Simulation summary

Q: What does r²SCAN+rVV10 give for a Si atom (in C3H9Si; bonded to 3 C, and to O of the surface) of reacted SiMe3(OMe) (split into C3H9Si (on O) and CH3O (on Zr)) on clean (-111) face of ZrO₂ in the monoclinic phase (0.75 nm⁻² coverage) (remark: other products may be lower)?
A: The shortest bond length Si-C is 1.86 Å, the longest bond length Si-C is 1.87 Å, the bond length Si-O (to the surface) is 1.65 Å and the height above the adsorbate-free surface's top heavy atom is 1.7 Å.